gas-phase reaction [CaH2]2 → 2 CaH2 by a collision-limit estimate on CCSD(T)//PBE0-D3(BJ) (remark: not checked against measurements) → upper limit of log10 k∞ (k∞ in s⁻¹) at 200 °C -6.8, upper limit of log10 k∞ (k∞ in s⁻¹) at 300 °C -2.6, upper limit of log10 k∞ (k∞ in s⁻¹) at 400 °C 0.4
a-HfO2 (6.7 OH/nm²), reaction [C11H19O2]* + HfCp(NMe2)3 → NMe2* + [C11H19O2]Hf(C5H5)(NMe2)2* (HfCp(NMe2)3 = (cyclopentadienyl)tris(dimethylamido)hafnium) at a full inhibitor layer of 2,2,6,6-tetramethyl-3,5-heptanedione (enol) (bound by Hthd + OH* → C11H19O2* + H2O; 1.7 per nm²), less one molecule per cell,, 1.19 nm² cell, gas at 10 Pa by transition-state theory on ωB97M-V//r2SCAN+rVV10 (remark: not checked against measurements; from a constrained structure, not a true saddle; one patch of a glass that a learned potential made; with estimated vibrations) → log10 k_fwd (k_fwd in s⁻¹, adsorbed reactant) at 250 °C -14.5
SiH2 adspecies on the Si termination of CoSi2(111) by rev-vdW-DF2 (remark: this method missed its lab check) → energy of formation from SiH4(g) and H2(g) -0.78 eV
GaN (P63mc) with Be on 6.25% of the Ga sites (2.7×10²¹ cm⁻³), periodic array of neutral dopants, at the undoped r2SCAN lattice, no spin-orbit coupling by LAK on r2SCAN geometries (remark: the same calculation in HSE06 missed its lab check) → computed change in Eg with doping (host-like valence edge to host-like conduction edge) 0.022 eV
interstitial B at the coincidence interface of C54 TiSi2(001) with Ti-terminated TiN(111), one solute atom per 1.38 nm², matched at 7:19 surface cells, rotated by 4.2°, TiN strained by -3.1% and -3.6%, with a the shortest axis and c the longest by RPBE (remark: the same calculation in r2SCAN missed its lab check; an idealized interface, with no sites tried inside the TiN; the host has moments that may be an artifact; the interface was relaxed in a higher electronic state; the conductor would break within itself first) → free-surface minus interface segregation energy per solute atom (Rice-Wang, negative = embrittling), with the solute on the TiN fracture surface 1.13 eV
Hf(OiPr)4 adsorbed on Ru(0001), with a full layer of H in fcc hollows, coverage 0.63 per nm², intact by r2SCAN+rVV10 → surface distortion energy 0.02 eV, adsorbate contribution to the deformation energy 0.08 eV, interaction energy of the deformed adsorbate and surface -1.35 eV, change in nonlocal dispersion energy on adsorption -1.05 eV
Mo((CH3)3CN)2 adsorbed on Si-terminated tetragonal MoSi2(112) by optB88-vdW//rev-vdW-DF2 (remark: the same calculation in rev-vdW-DF2 missed its lab check) → formation energy referenced to solid Mo and gas-phase CH4, NH3 and H2 3.78 eV
interstitial H in amorphous In-Ga-Zn oxide (In:Ga:Zn = 5:1:3), charge -1, as a hydroxyl whose O is bonded to Zn at 1.91 Å, Zn at 1.97 Å, Zn at 2.12 Å, with the next O 1.57 Å from H by r2SCAN (remark: a learned potential made the glass; this method's wavenumbers just missed their lab check) → harmonic O–H stretch wavenumber 2861 cm^-1, O–H distance 1.007 Å, net Bader charge of H 0.64 e
near-interface Ge DB (three Ge back bonds) with extra Cl in Al2O3/Ge(001), 0.5 Å into the Ge from interface 2, the lower (001) face of Ge against Al2O3 by HSE06 (remark: one site in one model; shallow levels aren't counted; a lower structure may be missing) → defect charge stable across the Ge bandgap 0.00 e
beta-silicon nitride, antimony replacing silicon, charge +1 by HSE06 (partly with r2SCAN force constants) + T-matrix (remark: not checked against measurements; the defect's scattering is probably a little low; a weak resonance can come from the cell's size; this method makes the pure crystal's conductivity far too high) → resonant frequency of phonon–defect scattering 4.5 THz
amorphous multicomponent oxide with In, Ga and Zn cations in a mole ratio of 1:1:2, O atom (neighbours Ga at 1.82 Å (which has 4 O), Ga at 1.86 Å (3 O), Zn at 1.97 Å (4 O); 3.42 Å from the defect) at an O vacancy holding one H (charge 0; as H on metal; the missing O was bonded to 2 Ga and 1 Zn; nearest metals Ga at 1.9 Å, Zn at 2.5 Å, Ga at 2.7 Å, Zn at 3.1 Å and Zn at 3.2 Å) by LAK on r2SCAN geometries (remark: a learned potential made the glass; this form is never the stable one in HSE06) → integrated s spin density within the atom's PAW sphere 0.008 electrons, p spin population ρp inside the atom's PAW sphere 0.065 electrons
O interstitial in low-density amorphous InGaZnO4 (5.24 g/cm³), at a site where it rests at charge 0 as a peroxide ion, with O bonded to Ga at 1.87 Å, Zn at 2.11 Å, and O bonded to Ga at 1.91 Å, In at 2.54 Å by HISS (remark: a learned potential made the glass; not checked against measurements, and a related check on crystals missed; one site in one model) → (2-/0) thermodynamic transition level below the conduction band edge 1.65 eV, (2-/0) thermodynamic transition level above the valence band edge 1.57 eV
RhO(hfac)(a) → RhO(a) + hfac(a) on the rhodium (211) surface, hfac: hexafluoroacetylacetonate by harmonic transition-state theory on optB88-vdW//rev-vdW-DF2 (remark: the same calculation in rev-vdW-DF2 missed its lab check on barriers; the barrier may be too low, as DFT didn't follow the whole path; the saddle is mainly another motion than the bond's breaking) → log10 k_fwd (s⁻¹) at 200 °C 6.9, log10 k_fwd (s⁻¹) at 300 °C 8.1, log10 k_fwd (s⁻¹) at 400 °C 8.9, log10 of the reverse reaction rate per site in s⁻¹ at unit coverages and 300 °C 7.4
CpIr(CO)2–purge–SiH3CH3–purge sequence for thermal ALD of IrSi on the Si-terminated IrSi(011) substrate (lattice constants b < a < c), doses: 10 Pa for 2 s then 100 Pa for 10 s, with 5 s purges by a mean-field microkinetic model on rev-vdW-DF2 (worse than guessing on published processes) (remark: this model missed its lab check; growth from the precursor alone may be false; the precursor already loosens a ligand as it lands; the model has no sink for the precursor's carbon, so any that stays limits growth; self-limited growth, off the film's composition) → net growth per cycle (GPC) of Ir at 400 °C 12 atoms/nm², net growth per cycle (GPC) of Si at 400 °C 20 atoms/nm²
O-adsorbed TiN(100) (θ = 2.8 O/nm², initially adsorbate-free surface), reaction 1/2 O2(g) → O(surface), 0.71 nm² cell by RPBE//r2SCAN+rVV10 (remark: not checked against measurements; a rebuilt layer, which a real surface needn't reach) → cumulative average reaction energy up to this coverage, starting from zero -2.75 eV, mean energy of reaction for raising the coverage from 1.4 per nm² to this value -2.61 eV
amorphous Al2O3 sandwiched between TiN(001) electrodes with 5.2 additional O atoms/nm², Al atom (bonded to 4 O at 1.76 to 1.87 Å; bonded to the added O; 3.2 Å into the amorphous Al2O3 from the electrode's outer plane) at interstitial O (2.1 Å into the amorphous Al2O3 from the electrode's outer plane) in a stack by r2SCAN (remark: one small model of the interface; the stack has a lower, rebuilt form; includes a wider rearrangement of the stack; atoms move off their sites) → Al Bader charge (ground state) 2.58 e, number of electrons gained by the core-ionized atom in bands within ~1 eV of EF 0.00